Computed values

AlSc2Ca2Se6 in C2/m
functional: AM05
remark: doubtful: it includes the strain energy of another functional's geometry
ΔH_mix relative to Ca2Sc3Se6 (C2/m) and Ca2Al3Se6 (C2/m): 6.086 meV/atom